Computed values

When Re₃Cl₈F (space group P1) (near configuration) is calculated with rVV10 (remark: doubtful: it relaxed to a cell whose proportions differ from the given one's by over 8%), the theoretical widest gap near the Fermi level is 0.816 eV and the theoretical gap between filled and empty levels is 0.729 eV.
When a sheet of AuCoF6 (space group P-1) (3 layers) is calculated with HSE06 hybrid DFT, the electron affinity is 7.0 eV.